Relaxed structures from a DFT study of the reaction Rh(acac)(CO)2* → Rh(CO)2* + acac* on Rh(111) precovered with 11.4 Al per nm²

They can include metastable forms and reference structures, such as a clean host or a free molecule. Learned potentials proposed many of the starting structures, and made any amorphous part.

A slab (Al18Rh100), relaxed in rev-vdW-DF2 with the first 50 atoms held:
118
Lattice="13.4753 0 0 -6.7377 11.67 0 0 0 27.5" pbc="T T F"
Rh 0 1.556 6
Rh 2.695 1.556 6
Rh 5.39 1.556 6
Rh 8.085 1.556 6
Rh 10.78 1.556 6
Rh -1.347 3.89 6
Rh 1.348 3.89 6
Rh 4.043 3.89 6
Rh 6.738 3.89 6
Rh 9.433 3.89 6
Rh -2.695 6.224 6
Rh 0 6.224 6
Rh 2.695 6.224 6
Rh 5.39 6.224 6
Rh 8.085 6.224 6
Rh -4.043 8.558 6
Rh -1.347 8.558 6
Rh 1.348 8.558 6
Rh 4.043 8.558 6
Rh 6.738 8.558 6
Rh -5.39 10.892 6
Rh -2.695 10.892 6
Rh 0 10.892 6
Rh 2.695 10.892 6
Rh 5.39 10.892 6
Rh 1.348 0.778 8.2
Rh 4.043 0.778 8.2
Rh 6.738 0.778 8.2
Rh 9.433 0.778 8.2
Rh 12.128 0.778 8.2
Rh 0 3.112 8.2
Rh 2.695 3.112 8.2
Rh 5.39 3.112 8.2
Rh 8.085 3.112 8.2
Rh 10.78 3.112 8.2
Rh -1.347 5.446 8.2
Rh 1.348 5.446 8.2
Rh 4.043 5.446 8.2
Rh 6.738 5.446 8.2
Rh 9.433 5.446 8.2
Rh -2.695 7.78 8.2
Rh 0 7.78 8.2
Rh 2.695 7.78 8.2
Rh 5.39 7.78 8.2
Rh 8.085 7.78 8.2
Rh -4.043 10.114 8.2
Rh -1.347 10.114 8.2
Rh 1.348 10.114 8.2
Rh 4.043 10.114 8.2
Rh 6.738 10.114 8.2
Rh 2.699 0.002 10.347
Rh 8.081 0 10.345
Rh 4.048 2.328 10.343
Rh 10.777 4.669 10.35
Rh -5.389 9.335 10.35
Rh -1.347 2.336 10.378
Rh 1.349 2.337 10.367
Rh 6.731 2.338 10.365
Rh 9.43 2.335 10.357
Rh 0.009 4.666 10.359
Rh 2.699 4.674 10.372
Rh 5.396 4.664 10.358
Rh 8.079 4.672 10.363
Rh -4.037 7 10.375
Rh -1.356 7.007 10.355
Rh 1.344 7.009 10.357
Rh 4.054 6.993 10.368
Rh 6.74 6.998 10.36
Rh -2.692 9.335 10.372
Rh 0.006 9.334 10.378
Rh 2.691 9.333 10.351
Rh 5.393 9.327 10.387
Rh -6.734 11.666 10.382
Rh -1.347 11.663 10.374
Rh 4.038 11.665 10.375
Rh 2.681 1.562 12.558
Rh 8.079 1.553 12.551
Rh -1.357 3.901 12.594
Rh 1.34 3.91 12.637
Rh 4.043 3.899 12.557
Rh 6.727 3.901 12.636
Rh 9.429 3.897 12.561
Rh -2.697 6.21 12.612
Rh 0.012 6.223 12.552
Rh 2.7 6.228 12.619
Rh 5.387 6.218 12.62
Rh 8.063 6.232 12.63
Rh 1.392 8.541 12.615
Rh 4.032 8.546 12.599
Rh 6.743 8.549 12.607
Rh -4.072 8.569 12.605
Rh -1.34 8.558 12.637
Rh -5.386 10.89 12.596
Rh -2.72 10.908 12.604
Rh 0.011 10.905 12.607
Rh 2.677 10.884 12.586
Rh 0.004 1.569 12.668
Rh 5.372 1.573 12.673
Rh 10.754 1.569 12.661
Rh 5.379 10.89 12.659
Al 1.579 0.728 14.598
Al 9.189 0.715 14.583
Al 12.085 0.763 14.646
Al 6.843 2.316 14.596
Al 3.797 2.487 14.572
Al 0.001 3.241 14.617
Al 10.702 3.347 14.579
Al 8.117 4.674 14.58
Al 4.072 5.314 14.585
Al 1.305 5.691 14.591
Al -1.276 6.86 14.554
Al 9.382 7.034 14.581
Al 5.423 7.718 14.59
Al -2.822 9.398 14.579
Al 0.204 9.359 14.556
Al 3.776 9.955 14.597
Al 6.897 10.024 14.603
Al -1.37 11.649 14.6
